| crystal | space group | system | theory | remark | isotropic ²⁷Al hyperfine coupling a [MHz] | axial ²⁷Al hyperfine coupling b (A∥ = a + 2b) [MHz] |
|---|---|---|---|---|---|---|
| 2H-AlN | - | complex of interstitial N and H in an interstitial position, charge -1, spin 1/2, about Cs symmetry, nucleus: Al with 4 N at 1.76 to 1.92 Å, 1.76 Å from the atom with the most spin | r2SCAN on HSE06 geometries | this charge is never the stable one; the isotropic part lacks core polarization | -26.3 | 2.60 |
| alpha-Al2O3 | R-3c | complex of an O monovacancy and a substitutional Ge impurity at the Al site, charge -2, spin 1/2, about C1 symmetry, nucleus: Al with 5 O at 1.87 to 2.05 Å, 2.34 Å from the atom with the most spin | PBEsol on HSE06 geometries | the isotropic part lacks core polarization | 44.6 | 3.88 |
| α-quartz SiO2 | - | complex of a substitutional C impurity at the Si site and a substitutional Al impurity at the Si site, charge +1, spin 1, about C1 symmetry, nucleus: Al with 4 O at 1.68 to 1.81 Å, part of the defect, 3.56 Å from the atom with the most spin | hybrid DFT (HSE06) | the isotropic part lacks core polarization | -13.6 | -0.36 |
| beta-Si3N4 | P63/m | Al on Si's site next to a vacancy of N, charge +1, spin 1/2, on the N site with 3 Si at a mean 1.73 Å, about Cs symmetry, nucleus: Al with 3 N at 1.77 Å, part of the defect, 3.46 Å from the atom with the most spin | PBEsol on HSE06 geometries | this charge is never the stable one; the isotropic part lacks core polarization | 19.4 | 4.05 |